polar Pca2₁ phase of Hf₀.₅Zr₀.₅O₂ with 9.38 cat.% Mn and compensating vacancies on 4.69% of O sites, stress-free, one quasi-random Zr15Hf14Mn3O61 cell by LDA (remark: the gap is narrow, which makes responses unsure) => average low-frequency dielectric constant at constant strain 25.4, εaa(0) at fixed strain, a being the long axis 21.0, ε22^S (static) 25.6, κ along the polar axis c (static, fixed strain) 29.4
polar orthorhombic (Pca21) HfO₂ with Lu on 12.5% of the cation sites and Ta on 12.5% of the cation sites, stress-free, one quasi-random Hf24Lu4Ta4O64 cell by PBEsol => average low-frequency dielectric constant at constant strain 23.3, εaa(0) at fixed strain, a being the long axis 20.9, ε22^S (static) 25.9, κ along the polar axis c (static, fixed strain) 22.9
tetragonal (P42/nmc) Hf₀.₅Zr₀.₅O₂ doped with 6.25 at.% Ti (cation basis), clamped to the polar phase's (001) plane at -1% biaxial strain, in its own lowest orientation, one quasi-random Hf15Zr15Ti2O64 cell by r²SCAN+rVV10 (remark: this method missed its lab check; functionals disagree widely) => average low-frequency dielectric constant at constant strain 46.9, strain-clamped static relative permittivity normal to the film, fourfold axis perpendicular to the film normal 67.9, ε_min^S (static, smallest principal value) 18.1, intermediate principal static dielectric constant (strain-clamped) 49.7, largest principal static εr at constant strain 72.9
Ge-doped rutile TiO₂ (1 Ge replacing Ti in 8 formula units), (110) film at 0% biaxial strain, space group C2/m, the ideal rutile cell's axes a ≤ b, single domain at 0 K and fixed strain by LDA (remark: the same calculation in r2SCAN+rVV10 missed its lab check; for one orientation of the dopants; undoped rutile TiO2 comes out much too soft) => average total (electronic + ionic) dielectric constant 135, static εr perpendicular to the film surface 129, static relative permittivity along the a axis 127, static permittivity εb 127, static permittivity parallel to the c axis 151
monoclinic (P21/c) Hf0.5Zr0.5O2 with Sr on 3.12% of the cation sites and compensating vacancies on 1.56% of the O sites, clamped to the polar phase's (001) plane at 0% biaxial strain, in its own lowest orientation, one quasi-random Zr16Hf15SrO63 cell by r²SCAN+rVV10 (remark: not checked against measurements) => average low-frequency dielectric constant at constant strain 18.6, static relative permittivity perpendicular to the film plane, strain held fixed, long axis along the normal and twofold axis lying in the plane 15.8, average high-frequency dielectric constant ε∞ 4.71, ε_min^S (static, smallest principal value) 15.4, intermediate principal static dielectric constant (strain-clamped) 20.0, largest principal static εr at constant strain 20.5
Cr-doped m-HfO₂ (P21/c), 18.8 cat% Cr, with 4.69% compensating O vacancies, stress-free, one quasi-random Hf26Cr6O61 cell by PBEsol => average low-frequency dielectric constant at constant strain 18.2, ε_min^S (static, smallest principal value) 15.5, intermediate principal static dielectric constant (strain-clamped) 19.0, largest principal static εr at constant strain 20.0
silicon-doped ZrO₂, monoclinic P21/c polymorph, 6.25% cation-site doping, clamped to the polar phase's (001) plane at 0% biaxial strain, in its own lowest orientation, one quasi-random Zr30Si2O64 cell by LDA (remark: not checked against measurements) => average low-frequency dielectric constant at constant strain 18.8, static relative permittivity perpendicular to the film plane, strain held fixed, long axis along the normal and twofold axis lying in the plane 16.8, average high-frequency dielectric constant ε∞ 5.15, ε_min^S (static, smallest principal value) 16.5, intermediate principal static dielectric constant (strain-clamped) 18.1, largest principal static εr at constant strain 21.7
polar orthorhombic (Pca21) ZrO₂ with Zn on 3.12% of the cation sites and W on 3.12% of the cation sites, stress-free, one quasi-random Zr30ZnWO64 cell by PBEsol => average low-frequency dielectric constant at constant strain 27.5, εaa(0) at fixed strain, a being the long axis 23.4, ε22^S (static) 30.1, κ along the polar axis c (static, fixed strain) 29.1
monoclinic (P21/c) HfO2 with uncompensated vacancies on 6.25% of the O sites, stress-free, Hf32O60 cell by HSE06 (remark: not checked against measurements) => average low-frequency dielectric constant at constant strain 17.2, average high-frequency dielectric constant ε∞ 4.96, ε_min^S (static, smallest principal value) 14.1, intermediate principal static dielectric constant (strain-clamped) 17.7, largest principal static εr at constant strain 19.8
ZrO₂:Ge (Pca2₁, Ge on 3.12% of cation sites), stress-free, one quasi-random Zr31GeO64 cell by PBEsol => average low-frequency dielectric constant at constant strain 26.7, εaa(0) at fixed strain, a being the long axis 22.3, ε22^S (static) 29.3, κ along the polar axis c (static, fixed strain) 28.5
polar orthorhombic (Pca21) HfO2 with Yb on 12.5% of the cation sites and compensating vacancies on 3.12% of the O sites, stress-free, one quasi-random Hf28Yb4O62 cell by r²SCAN+rVV10 => average low-frequency dielectric constant at constant strain 21.9, εaa(0) at fixed strain, a being the long axis 18.9, ε22^S (static) 21.9, κ along the polar axis c (static, fixed strain) 24.9
polar Pca2₁ phase of HfO₂ with 3.12 cat.% Be and compensating vacancies on 1.56% of O sites, (111) film at +2% biaxial strain, one quasi-random Hf31BeO63 cell by LDA (remark: not checked against measurements) => average low-frequency dielectric constant at constant strain 23.1, out-of-plane static relative permittivity of the film, strain-clamped 22.9, average high-frequency dielectric constant ε∞ 5.04, εaa(0) at fixed strain, a being the long axis 19.8, ε22^S (static) 25.0, κ along the polar axis c (static, fixed strain) 24.4
gadolinium- and fluorine-doped tetragonal HfO₂ (space group P42/nmc) with Gd on 6.25% of the cation sites and F on 3.12% of the anion sites, stress-free, one quasi-random Hf30Gd2O62F2 cell by HSE06 (remark: the same calculation in r2SCAN+rVV10 missed its lab check; the tetragonal cell is distorted, and is tetragonal only on average) => average low-frequency dielectric constant at constant strain 30.5, ε_min^S (static, smallest principal value) 18.5, intermediate principal static dielectric constant (strain-clamped) 33.4, largest principal static εr at constant strain 39.7
rutile TiO2 with 1 Y for Ti and 1 interstitial Li in 8 formula units, lowest arrangement found, stress-free, space group P1, the ideal rutile cell's axes a ≤ b, single domain at 0 K and fixed strain by PBEsol (remark: the same calculation in r2SCAN+rVV10 missed its lab check; the cell is polar, so this may be a frozen ferroelectric's response; undoped rutile TiO2 comes out much too soft) => average total (electronic + ionic) dielectric constant 53.2, static relative permittivity along the a axis 37.7, static permittivity εb 48.7, static permittivity parallel to the c axis 73.2
Zr-doped SrTiO₃ perovskite (1 Zr replacing Ti per 4 f.u.), (001) film at +1% biaxial strain, space group P1, pseudocubic axes a ≤ b, single domain at 0 K and fixed strain by r²SCAN+rVV10 with PBEsol's Born charges and ε∞ (remark: this method missed its lab check; for one orientation of the dopants; the cell is polar, so this may be a frozen ferroelectric's response; omits the quantum motion that keeps real SrTiO3 non-polar) => average total (electronic + ionic) dielectric constant 61.6, static εr perpendicular to the film surface 53.1, static relative permittivity along the a axis 63.9, static permittivity εb 67.7, static permittivity parallel to the c axis 53.1
monoclinic ZrO₂ (P21/c) with uncompensated O vacancies on 3.12% of O sites, clamped to the polar phase's (111) plane at +2% biaxial strain, in its own lowest orientation, Zr32O62 cell by PBEsol (remark: not checked against measurements) => average low-frequency dielectric constant at constant strain 22.6, static permittivity normal to the film at fixed strain, with its long axis at about 55° to the film's normal, its twofold axis at about 55° to the film's normal and the normal within its obtuse angle 23.0, average high-frequency dielectric constant ε∞ 6.25, ε_min^S (static, smallest principal value) 18.9, intermediate principal static dielectric constant (strain-clamped) 24.3, largest principal static εr at constant strain 24.7
CaZrO₃ with the perovskite structure, (001) film at -3% biaxial strain, space group P21/m, pseudocubic axes a ≤ b, single domain at 0 K and fixed strain by LDA (remark: not checked against measurements) => average total (electronic + ionic) dielectric constant 37.0, static εr perpendicular to the film surface 40.3, static relative permittivity along the a axis 20.1, static permittivity εb 50.5, static permittivity parallel to the c axis 40.3
monoclinic (P21/c) Hf0.5Zr0.5O2 with Al on 6.25% of the cation sites and compensating vacancies on 1.56% of the O sites, clamped to the polar phase's (001) plane at -2% biaxial strain, in its own lowest orientation, one quasi-random Hf15Zr15Al2O63 cell by r²SCAN+rVV10 (remark: not checked against measurements) => average low-frequency dielectric constant at constant strain 18.1, static relative permittivity perpendicular to the film plane, strain held fixed, long axis along the normal and twofold axis lying in the plane 15.7, average high-frequency dielectric constant ε∞ 4.67, ε_min^S (static, smallest principal value) 15.0, intermediate principal static dielectric constant (strain-clamped) 19.0, largest principal static εr at constant strain 20.4
rutile TiO2 with 1 Sn for Ti in 8 formula units, stress-free, space group C2/m, the ideal rutile cell's axes a ≤ b, single domain at 0 K and fixed strain by r²SCAN+rVV10 with PBEsol's Born charges and ε∞ (remark: this method missed its lab check; undoped rutile TiO2 comes out much too soft) => average total (electronic + ionic) dielectric constant 258, static relative permittivity along the a axis 280, static permittivity εb 280, static permittivity parallel to the c axis 214
tetragonal (P42/nmc) Hf0.5Zr0.5O2 with Y on 6.25% of the cation sites and compensating vacancies on 1.56% of the O sites, clamped to the polar phase's (001) plane at -3% biaxial strain, in its own lowest orientation, one quasi-random Hf15Zr15Y2O63 cell by LDA (remark: the same calculation in r2SCAN+rVV10 missed its lab check) => average low-frequency dielectric constant at constant strain 33.4, static ε33^S/ε0 (axis 3 along both the film normal and the fourfold axis) 20.9, ε_min^S (static, smallest principal value) 20.9, intermediate principal static dielectric constant (strain-clamped) 36.8, largest principal static εr at constant strain 42.5
t-HfO₂:Y (P42/nmc) with 12.5% Y on the cation sublattice and 3.12% charge-compensating V_O on the O sublattice, clamped to the polar phase's (001) plane at 0% biaxial strain, in its own lowest orientation, one quasi-random Hf28Y4O62 cell by r²SCAN+rVV10 (remark: this method missed its lab check; the tetragonal cell is distorted, and is tetragonal only on average) => average low-frequency dielectric constant at constant strain 30.6, strain-clamped static relative permittivity normal to the film, fourfold axis perpendicular to the film normal 34.1, ε_min^S (static, smallest principal value) 20.5, intermediate principal static dielectric constant (strain-clamped) 32.4, largest principal static εr at constant strain 38.9
t-ZrO₂:Bi (P42/nmc) with 6.25% Bi on the cation sublattice and 1.56% charge-compensating V_O on the O sublattice, stress-free, one quasi-random Zr30Bi2O63 cell by LDA (remark: the same calculation in r2SCAN+rVV10 missed its lab check) => average low-frequency dielectric constant at constant strain 41.0, ε_min^S (static, smallest principal value) 23.0, intermediate principal static dielectric constant (strain-clamped) 46.7, largest principal static εr at constant strain 53.2
tetragonal (P42/nmc) ZrO2 with Y on 6.25% of the cation sites, Ti on 3.12% of the cation sites and compensating vacancies on 1.56% of the O sites, stress-free, one quasi-random Zr29Y2TiO63 cell by LDA (remark: the same calculation in r2SCAN+rVV10 missed its lab check) => average low-frequency dielectric constant at constant strain 35.1, ε_min^S (static, smallest principal value) 24.0, intermediate principal static dielectric constant (strain-clamped) 37.7, largest principal static εr at constant strain 43.5
P42/nmc tetragonal HfO₂:N (9.38% of anion sites) with charge-compensating V_O (4.69% of O sites), stress-free, Hf32O55N6 cell by PBEsol (remark: the same calculation in r2SCAN+rVV10 missed its lab check; the tetragonal cell is distorted, and is tetragonal only on average; the cell is held, and may deform if free; functionals disagree widely; the atoms moved further after the cell was relaxed, which leaves some stress) => average low-frequency dielectric constant at constant strain 51.1, ε_min^S (static, smallest principal value) 22.8, intermediate principal static dielectric constant (strain-clamped) 40.6, largest principal static εr at constant strain 89.8